DFT results

- β-MoTe$_{2}$(001)/tetragonal Ba$_{2}$ZnN$_{2}$(101) interface: r2SCAN+rVV10 with HSE06 band edges (remark: this method failed a lab check: a barrier's change between two metals on one substrate) electron barrier 0.799 eV, hole barrier 0.384 eV
- Re(0001) on TiO2-terminated SrTiO$_{3}$(001) (cubic perovskite type): r2SCAN+rVV10 with HSE06 band edges electron barrier 0.288 eV
- cubic Fe(100)/rhombohedral B$_{6}$P(10-11) interface: r2SCAN+rVV10 with HSE06 band edges (remark: this method failed a lab check: a barrier's change between two metals on one substrate) electron barrier 0.902 eV, hole barrier 2.30 eV
- perovskite Ti$_{3}$AlN(100)/hexagonal BN(0001) interface, lattice match 2: r2SCAN+rVV10 with HSE06 band edges (remark: this method failed a lab check: a barrier's change between two metals on one substrate) electron barrier 2.04 eV, hole barrier 3.47 eV
- Mo(110) on ZnO(10−10) (wurtzite structure): r2SCAN+rVV10 with HSE06 band edges electron barrier -0.115 eV
- La(111) on CaF2(110) (fluorite structure): r2SCAN+rVV10 with HSE06 band edges electron barrier 2.23 eV
- MAX-phase Zr$_{2}$InN(0001)/cubic BN(111)B interface, lattice match 2: r2SCAN+rVV10 with HSE06 band edges (remark: this method failed a lab check: a barrier's change between two metals on one substrate) electron barrier 2.07 eV, hole barrier 3.72 eV
- P6/mmm TaB2(10-12) on Fm-3m CdF2(111), fit 3: r2SCAN+rVV10 with HSE06 band edges (remark: this method failed a lab check: a barrier's change between two metals on one substrate) electron barrier 0.0452 eV, hole barrier 5.18 eV
- W(110) on ZrO$_{2}$(100) (polar orthorhombic hafnia structure): r2SCAN+rVV10 with HSE06 band edges electron barrier 1.41 eV
- cubic TiN(100)/cubic RbCaF$_{3}$(100) interface: r2SCAN+rVV10 with HSE06 band edges (remark: this method failed a lab check: a barrier's change between two metals on one substrate) electron barrier 1.31 eV, hole barrier 7.41 eV
- orthorhombic YGe$_{3}$(010)/cubic NaCl(100) interface: r2SCAN+rVV10 with HSE06 band edges (remark: this method failed a lab check: a barrier's change between two metals on one substrate) electron barrier 0.300 eV, hole barrier 6.39 eV
- pyrite-type CuS$_{2}$(100)/cubic BeS(110) interface: r2SCAN+rVV10 with HSE06 band edges (remark: this method failed a lab check: a barrier's change between two metals on one substrate) electron barrier 2.72 eV, hole barrier 1.36 eV